1. Ba2BiVO6 (space group Cmc21), (221) surface: r²SCAN surface energy 0.5 J/m^2
2. Ba4Y3F17 (space group R-3, no. 148), (11-20) slab: r²SCAN surface energy 0.6 J/m^2
3. BeAl2O4 (space group Pnma), (100) surface: r²SCAN surface energy 2.2 J/m^2
4. Ti3AgAu2Al3 (space group Cmcm, no. 63), (311) slab: r²SCAN surface energy 1.3 J/m^2
5. Co17Ni12 (space group I-43m, no. 217), (211) slab: r²SCAN surface energy 2.4 J/m^2
6. Zr4W3Re5 (space group Amm2, no. 38), (010) slab: r²SCAN surface energy 3.1 J/m^2
7. lanthanum sulfochloride (space group P21/c, no. 14), (11-1) slab: r2SCAN+rVV10 (remark: perhaps lowered by a distortion) surface energy 0.5 J/m^2
8. TiNb15Co16Ge12Si4 (space group R3m), (10-11) surface, no spin: r²SCAN surface energy 2.6 J/m^2
9. Sm2RhSi (space group Amm2, no. 38), (001) slab: r²SCAN surface energy 0.9 J/m^2
10. Ti13Rh4Pt15N6 (space group Pm-3m, no. 221), (111) slab: PBEsol surface energy 2.3 J/m^2
11. CuAl2-type iron distannide, (110) slab: r²SCAN surface energy 0.8 J/m^2
12. ZnBeAlPN4 (space group I-4, no. 82), (110) slab: r²SCAN surface energy 2.6 J/m^2